{"compound": "Al2Ru2Mg", "space_group": "P4/mbm", "method": "r2SCAN meta-GGA", "N_4d(E_F) of Ru in states/(eV·Ru atom)": 0.56, "N_3p(E_F) of Al in states/(eV·Al atom)": 0.13}
{"compound": "BaZr2Se4", "space_group": "Cmcm", "method": "r2SCAN+rVV10", "N_5d(E_F) of Ba in states/(eV·Ba atom)": 0.057, "N_4d(E_F) of Zr in states/(eV·Zr atom)": 1.10, "N_4p(E_F) of Se in states/(eV·Se atom)": 0.071}
{"compound": "Ga4Pd2Sc3", "space_group": "C2/m", "method": "r2SCAN meta-GGA", "N_3d(E_F) of Sc in states/(eV·Sc atom)": 0.52, "N_4d(E_F) of Pd in states/(eV·Pd atom)": 0.12, "N_4s(E_F) of Ga in states/(eV·Ga atom)": 0.023, "N_4p(E_F) of Ga in states/(eV·Ga atom)": 0.21}
{"compound": "Y2Pt", "space_group": "Pnma", "method": "r2SCAN meta-GGA", "N_4d(E_F) of Y in states/(eV·Y atom)": 1.02, "N_5d(E_F) of Pt in states/(eV·Pt atom)": 0.14}
{"compound": "Bi2AuPt7Sb2", "space_group": "I4/mmm", "method": "r2SCAN meta-GGA", "N_5d(E_F) of Pt in states/(eV·Pt atom)": 0.43, "N_5d(E_F) of Au in states/(eV·Au atom)": 0.35, "N_6s(E_F) of Bi in states/(eV·Bi atom)": 0.051, "N_6p(E_F) of Bi in states/(eV·Bi atom)": 0.44, "N_5s(E_F) of Sb in states/(eV·Sb atom)": 0.038, "N_5p(E_F) of Sb in states/(eV·Sb atom)": 0.50}
{"compound": "InZn3Hf4", "space_group": "Pmmm", "method": "r2SCAN meta-GGA", "N_5d(E_F) of Hf in states/(eV·Hf atom)": 1.09, "N_3d(E_F) of Zn in states/(eV·Zn atom)": 0.013, "N_5s(E_F) of In in states/(eV·In atom)": 0.009, "N_5p(E_F) of In in states/(eV·In atom)": 0.22}
{"compound": "In3RhCa3Ge2", "space_group": "P-62m", "method": "r2SCAN meta-GGA", "N_3d(E_F) of Ca in states/(eV·Ca atom)": 0.47, "N_4d(E_F) of Rh in states/(eV·Rh atom)": 0.64, "N_5s(E_F) of In in states/(eV·In atom)": 0.086, "N_5p(E_F) of In in states/(eV·In atom)": 0.62, "N_4s(E_F) of Ge in states/(eV·Ge atom)": 0.019, "N_4p(E_F) of Ge in states/(eV·Ge atom)": 0.54}
{"compound": "RhRb4AsCl12", "space_group": "P4/mmm", "method": "r2SCAN+rVV10", "N_4d(E_F) of Rh in states/(eV·Rh atom)": 1.46, "N_4s(E_F) of As in states/(eV·As atom)": 0.65, "N_4p(E_F) of As in states/(eV·As atom)": 0.003, "N_3p(E_F) of Cl in states/(eV·Cl atom)": 0.23}
{"compound": "SnHg2Rb2I4", "space_group": "I4/mmm", "method": "r2SCAN+rVV10", "N_5d(E_F) of Hg in states/(eV·Hg atom)": 0.002, "N_5s(E_F) of Sn in states/(eV·Sn atom)": 0.038, "N_5p(E_F) of Sn in states/(eV·Sn atom)": 0.18, "N_5p(E_F) of I in states/(eV·I atom)": 0.024}
{"compound": "MnGeAsO", "space_group": "P4/nmm", "method": "r2SCAN+rVV10", "N_3d(E_F) of Mn in states/(eV·Mn atom)": 0.76, "N_4s(E_F) of Ge in states/(eV·Ge atom)": 0.12, "N_4p(E_F) of Ge in states/(eV·Ge atom)": 0.044, "N_4s(E_F) of As in states/(eV·As atom)": 0.010, "N_4p(E_F) of As in states/(eV·As atom)": 0.37, "N_2p(E_F) of O in states/(eV·O atom)": 0.11}
{"compound": "Ni3Sr2Si2", "space_group": "Pmma", "method": "r2SCAN meta-GGA", "N_4d(E_F) of Sr in states/(eV·Sr atom)": 0.36, "N_3d(E_F) of Ni in states/(eV·Ni atom)": 0.70, "N_3p(E_F) of Si in states/(eV·Si atom)": 0.52}
{"compound": "Rh4AuGa3", "space_group": "P4/mmm", "method": "r2SCAN meta-GGA", "N_4d(E_F) of Rh in states/(eV·Rh atom)": 0.67, "N_5d(E_F) of Au in states/(eV·Au atom)": 0.24, "N_4s(E_F) of Ga in states/(eV·Ga atom)": 0.014, "N_4p(E_F) of Ga in states/(eV·Ga atom)": 0.085}
{"compound": "Ga4In5Zn", "space_group": "C2/m", "method": "r2SCAN meta-GGA", "N_3d(E_F) of Zn in states/(eV·Zn atom)": 0.011, "N_5s(E_F) of In in states/(eV·In atom)": 0.12, "N_5p(E_F) of In in states/(eV·In atom)": 0.28, "N_4s(E_F) of Ga in states/(eV·Ga atom)": 0.11, "N_4p(E_F) of Ga in states/(eV·Ga atom)": 0.27}
{"compound": "V3Sc2Ge4", "space_group": "P21/c", "method": "r2SCAN meta-GGA", "N_3d(E_F) of Sc in states/(eV·Sc atom)": 0.37, "N_3d(E_F) of V in states/(eV·V atom)": 0.67, "N_4s(E_F) of Ge in states/(eV·Ge atom)": 0.004, "N_4p(E_F) of Ge in states/(eV·Ge atom)": 0.087}
{"compound": "Ir2Nb5Ta5", "space_group": "C2/m", "method": "r2SCAN meta-GGA", "N_5d(E_F) of Ta in states/(eV·Ta atom)": 0.45, "N_4d(E_F) of Nb in states/(eV·Nb atom)": 0.43, "N_5d(E_F) of Ir in states/(eV·Ir atom)": 0.31}
{"compound": "Al3Ni3YGd2", "space_group": "Amm2", "method": "r2SCAN meta-GGA", "N_5d(E_F) of Gd in states/(eV·Gd atom)": 0.67, "N_4f(E_F) of Gd in states/(eV·Gd atom)": 0.039, "N_4d(E_F) of Y in states/(eV·Y atom)": 0.67, "N_3d(E_F) of Ni in states/(eV·Ni atom)": 0.42, "N_3p(E_F) of Al in states/(eV·Al atom)": 0.56}
{"compound": "Bi2NiCa", "space_group": "P4/nmm", "method": "r2SCAN+rVV10", "N_3d(E_F) of Ca in states/(eV·Ca atom)": 0.36, "N_3d(E_F) of Ni in states/(eV·Ni atom)": 0.78, "N_6s(E_F) of Bi in states/(eV·Bi atom)": 0.025, "N_6p(E_F) of Bi in states/(eV·Bi atom)": 0.51}
{"compound": "CuV2Se4", "space_group": "Pm", "method": "r2SCAN meta-GGA", "N_3d(E_F) of Cu in states/(eV·Cu atom)": 0.26, "N_3d(E_F) of V in states/(eV·V atom)": 0.96, "N_4p(E_F) of Se in states/(eV·Se atom)": 0.22}
{"compound": "GdNi2", "space_group": "Fd-3m", "method": "r2SCAN meta-GGA", "N_5d(E_F) of Gd in states/(eV·Gd atom)": 0.30, "N_4f(E_F) of Gd in states/(eV·Gd atom)": 0.021, "N_3d(E_F) of Ni in states/(eV·Ni atom)": 0.28}
{"compound": "NdNi4B", "space_group": "P6/mmm", "method": "r2SCAN meta-GGA", "N_5d(E_F) of Nd in states/(eV·Nd atom)": 0.33, "N_3d(E_F) of Ni in states/(eV·Ni atom)": 0.34, "N_2p(E_F) of B in states/(eV·B atom)": 0.20}
{"compound": "CuPt3Sr4", "space_group": "Pmm2", "method": "r2SCAN meta-GGA", "N_4d(E_F) of Sr in states/(eV·Sr atom)": 0.24, "N_5d(E_F) of Pt in states/(eV·Pt atom)": 0.091, "N_3d(E_F) of Cu in states/(eV·Cu atom)": 0.040}
{"compound": "GaPd3Sc2", "space_group": "P-3m1", "method": "r2SCAN meta-GGA", "N_3d(E_F) of Sc in states/(eV·Sc atom)": 0.66, "N_4d(E_F) of Pd in states/(eV·Pd atom)": 0.24, "N_4s(E_F) of Ga in states/(eV·Ga atom)": 0.051, "N_4p(E_F) of Ga in states/(eV·Ga atom)": 0.57}
{"compound": "NdRu3B2", "space_group": "P6/mmm", "method": "r2SCAN meta-GGA", "N_5d(E_F) of Nd in states/(eV·Nd atom)": 0.17, "N_4d(E_F) of Ru in states/(eV·Ru atom)": 1.00, "N_2p(E_F) of B in states/(eV·B atom)": 0.14}
{"compound": "Ti2NbPd8", "space_group": "C2/m", "method": "r2SCAN meta-GGA", "N_3d(E_F) of Ti in states/(eV·Ti atom)": 0.83, "N_4d(E_F) of Nb in states/(eV·Nb atom)": 0.77, "N_4d(E_F) of Pd in states/(eV·Pd atom)": 0.19}